Computed values

Si2CGe (R3m, #160) was studied in DFT (r2SCAN) (remark: doubtful), where its N(E) within ~0.4 eV of EF equals 0.238 states/eV per atom.
The point defect Nb_W^0 in NbWSe4 (P-6m2, #187) (24-atom cell) was studied in DFT (PBE) (remark: doubtful), where its N(E) within ~0.4 eV of EF equals 0.525 states/eV per atom.
Within MACE-MPA-0 (machine-learned potential), the (100) facet of barium hydride chloride (P4/nmm, #129) (6.5 Å film) is found to have a surface energy per unit area of 0.48 J/m2.
Within HSE03, an isolated sheet of ZnTiO2Cl2 (remark: doubtful) is found to have an ionization energy of 8.31 eV.